r2SCAN gives an O atom (bonded to 3 In at 2.11 to 2.15 Å) in amorphous In-Ga oxide (In:Ga = 2:1) (defect-free, quenched sample 7) (remark: such values missed their lab check; a learned potential made the glass) a quadrupole coupling C_Q of ¹⁷O of 4.98 MHz and a field-gradient asymmetry η of 0.36.
LAK on r2SCAN geometries gives an O atom (bonded to 3 Ga; 2.64 Å from the defect) at interstitial H (charge +1; as a hydroxyl; nearest metals Ga at 2.3 Å, Ga at 2.3 Å, Ga at 2.5 Å, Ga at 2.5 Å and Ga at 3.1 Å) in amorphous form of Ga2O3 (remark: such values missed their lab check; a learned potential made the glass) a quadrupole coupling C_Q of ¹⁷O of 5.51 MHz.
HSE06 on r2SCAN geometries gives an O atom (neighbours Zn at 1.93 Å (which has 4 O), In at 2.06 Å (5 O), In at 2.14 Å (6 O); 3.21 Å from the defect) at an O vacancy holding one H (charge +1; as H on metal; the missing O was bonded to 3 Zn; nearest metals Zn at 1.7 Å, Zn at 1.8 Å, Zn at 2.7 Å, Zn at 2.9 Å and Zn at 3.2 Å) in amorphous oxide of In and Zn in the atomic ratio 1:2 (remark: such values missed their lab check; a learned potential made the glass) a quadrupole coupling C_Q of ¹⁷O of 3.61 MHz and a field-gradient asymmetry η of 0.56.
HSE06 on r2SCAN geometries predicts that an O atom (bonded to 3 In and 1 Zn; 2.61 Å from the defect) at an O vacancy (charge +2; the missing O was bonded to 4 In; nearest metals In at 2.4 Å, In at 2.4 Å, In at 2.7 Å, In at 2.9 Å and Zn at 3.6 Å) in amorphous In-Zn oxide (In:Zn = 2:1) (remark: such values missed their lab check; a learned potential made the glass) has a quadrupole coupling C_Q of ¹⁷O of 4.67 MHz.